First-principles data

| crystal | space group | system | method | result |
|---|---|---|---|---|
| Zr2(PO4)2(SeO4) | Cc | - | HSE06 | electronic permittivity 2.73; refractive index 1.65; birefringence 0.025; reflectance below the gap 0.060; electronic polarisability 23.5 Å³ per formula unit |
| PRuSe | P2<sub>1</sub>/c | - | r2SCAN | vibrational free energy (50 K) 47 meV/atom; vibrational free energy (100 K) 46 meV/atom; vibrational free energy (200 K) 35 meV/atom; vibrational free energy (298 K) 16 meV/atom; vibrational free energy (600 K) -85 meV/atom; vibrational free energy (1000 K) -276 meV/atom |
| CsBe2(BO3)F2 | R32 | holes | r2SCAN + SOC | highest power factor over relaxation time (300 K) 13 ×10¹⁰ W/(m K² s); highest power factor over relaxation time (600 K) 20 ×10¹⁰ W/(m K² s); highest power factor over relaxation time (900 K) 23 ×10¹⁰ W/(m K² s) |
| Cl<sub>2</sub>Li<sub>5</sub>N | R-3m | negative charge carriers (e⁻) | HSE06 + SOC | Seebeck coefficient at 300 K (doping 1e+18 per cm³) -497 μV/K; Seebeck coefficient at 300 K (doping 1e+19 per cm³) -302 μV/K; Seebeck coefficient at 300 K (doping 1e+20 per cm³) -131 μV/K; Seebeck coefficient at 300 K (doping 1e+21 per cm³) -36 μV/K |